When CaPdAgGe2 [I-4m2] is calculated with r2SCAN, the interband ε2 (0.5 eV) is 43, the interband ε2 (0.75 eV) is 27, the interband ε2 (1 eV) is 13, the interband ε2 (1.25 eV) is 12, the interband ε2 (1.5 eV) is 11 and the interband ε2 (2 eV) is 8.8. We ran r2SCAN on tetragonal InAg₂MgBa [No. 119] and found that its unscreened plasma energy of free electrons is 4.80 eV, its least unscreened plasma energy over polarisations is 3.68 eV, its lowest plasmon is 8.17 eV, its plasmonic quality −ε1/ε2 at 633 nm is 1.5, its sunlight absorbed by an opaque piece is 29 % and its daylight through a 10 nm film is 45 %. When rhombohedral ordered Mg₀.₂₅Cd₀.₇₅CO₃ [No. 148] is calculated with r2SCAN, the field gradient Vzz (Mg) is -0.03 ×10²¹ V/m², the field gradient's asymmetry (Mg) is 0.00, the quadrupole coupling size (Mg) is 0.147 MHz and the highest NQR line (Mg) is 0.044 MHz. When cubic PuGdBa₂O₆ [No. 225] is calculated with r²SCAN+U, the volume is 16.8 Å³/atom.